Simulation summary

1. AlN(10-10), with one OH on each top Al and one H on each top N, band of the symmetric Hf-N stretch of N bonded to two C and Hf (mixed with the rock of CH3 bonded to N; symmetric N-C stretch of CH3 bonded to N; one mode per cell) at the reacting site after the step O-H* + Hf(NMe2)4 → O-Hf(NMe2)3* + HNMe2, 0.9 nm² cell: r2SCAN+rVV10 (remark: noisy force constants; the product may have lower forms) harmonic normal-mode frequency 531 cm^-1, harmonic band position after H → D exchange 467 cm^-1
2. gaseous Rh(NH2)(OAc)2, name: bis(acetato)(amido)rhodium: binary-encounter-Bethe (BEB) theory on Hartree-Fock orbitals with an ωB97M-V threshold (remark: not checked against measurements; its ionization threshold is unsure) electron-impact TICS at 10 eV 0.157 Å², electron-impact TICS at 12 eV 0.449 Å²